Simulation summary

Calculations on substitutional Ta on the C site in 3C-SiC (charge +3, Ta relaxed off the site, like an interstitial beside a vacancy, no free-carrier scattering, 1e20 defects/cm³) with PBEsol (partly with r²SCAN force constants) + T-matrix and Boltzmann transport (remark: the same calculation in r2SCAN missed its lab check on dopants that give free carriers; may not be converged in the phonon mesh) yield a κ_lat at 300 K with the defects modeled as pure mass disorder of 157 W/m-K.